compound  space group  case  functional  remark  result
a-InGaZnO4 at a low density of 4.75 g/cm³  -  O atom (bonded to 2 In and 1 Ga at 1.84 to 2.41 Å), undefected host, quenched structure no. 2  LAK on r2SCAN geometries  such values missed their lab check; a learned potential made the glass  ¹⁷O NMR quadrupolar coupling parameter C_Q -4.43 MHz
Sn-doped polar orthorhombic ZrO2 (Pca2₁) with Sn on 12.5% of cation sites  -  fully relaxed, single Zr28Sn4O64 SQS  HSE06 hybrid DFT  not checked against measurements  cell length a 5.315 angstrom; b lattice parameter 5.046 angstrom; unit-cell dimension along the c axis 5.093 angstrom
a-In-Zn-O (cation ratio In:Zn = 1:3)  -  O atom (bonded to 4 Zn; 3.91 Å from the defect) at interstitial H (charge +1; as a hydroxyl; nearest metals Zn at 2.4 Å, Zn at 2.4 Å, Zn at 2.5 Å, Zn at 2.9 Å and Zn at 2.9 Å)  HSE06 on r2SCAN geometries  such values missed their lab check; a learned potential made the glass  ¹⁷O NMR quadrupolar coupling parameter C_Q 2.32 MHz
Heusler Au2ScAl  -  (111)-oriented single crystal, current direction [10-1], completely diffuse boundary scattering at the surfaces  r2SCAN + a Boltzmann size-effect model  not checked against measurements; its bulk resistivity comes from a calculation that missed its lab check; the phonons aren't converged; the lattice has imaginary phonons at 295 K in one or more functionals  thin-film resistivity at 295 K and 5 nm thickness 55.8 μΩ·cm; thin-film resistivity at 295 K and 10 nm thickness 48.6 μΩ·cm; thin-film resistivity at 295 K and 20 nm thickness 45.3 μΩ·cm
O vacancy capturing one H in amorphous In-Zn-O (In:Zn = 1:1)  -  average over sites  HSE06 hybrid DFT  a learned potential made the glass; not checked against measurements; only 9 of 21 sites gave a value; in r2SCAN it would probably ionise first at some sites  min. hopping barrier (single hop), H moving among metals, charge state +1 1.39 eV
Ni3AuSi6  R-3m, rhombohedral  relaxed using the r2SCAN functional  HSE06 + Boltzmann transport with a constant mean free path  the same calculation in r2SCAN missed its lab check; so anisotropic that a polycrystal's value can lie far from the mean  Hall carrier density at 295 K from the absolute value of the average Hall coefficient 3.17 ×10²² cm⁻³; Hall mobility at 295 K divided by the mean free path in nm 1.12 cm²/(V s)
transition state of the gas-phase ligand exchange MoH2Cp2 + AlCl3 → MoHCp2Cl + AlHCl2  -  singlet pathway  ωB97X-D3(BJ)  -  Al-H distance (forming bond) 1.59 angstrom; Mayer's bond order for the nascent aluminum-hydrogen bond 0.74
gaseous MoOCl(NEtMe)  -  name: chloro(ethylmethylamido)oxomolybdenum  ωB97X-D3(BJ)  a ground state's spin is unsure  ZPE correction 3.139 eV
H2O adsorbed on bare WC(0001), ending in W  -  coverage 1.14 per nm², intact  vdW-DF2  -  shortest O_ads–W_surf bond distance 2.40 angstrom
2×1-reconstructed (100) face of germanium with one hydrogen atom chemisorbed on every dimer atom  -  band of the C-H stretch of CH3 bonded to N (the higher in wavenumber of 2 such; 2 modes per cell) at the reacting site after the step Ge-H* + SiMe3(NMe2) → Ge-NMe2* + SiHMe3, supercell cross-section 1.3 nm²  DFT (PBEsol)  the product may have lower forms  harmonic freq. (intensity-weighted avg.) 2936 cm^-1
Cl-loss channel forming Se(NH2)⁻ in DEA to gaseous SeCl(NH2)  -  -  r2SCAN-D4//ωB97X-D3(BJ)  not checked against measurements  reaction threshold energy from thermochemistry at 0 K 1.33 eV
non-crystalline Al2O3 carrying 7.2 OH per nm² of surface  -  Si atom (in SiH2; bonded to 2 H, and to O and Al of the surface) of reacted SiH2 (turned into H3OSi (with OH from the slab, on Al)), surface concentration Γ = 0.90 nm⁻²  r2SCAN on r2SCAN+rVV10 geometries  one small patch, and a learned potential made the glass; the surface is metastable, as it has a lower form; other products may be lower  ground-state Bader charge of Si 1.48 e; net Bader charge of the core-ionized silicon atom, core-hole charge included 1.21 e; adsorbate Bader electron gain in the core-hole state (overstates charge transfer) 0.41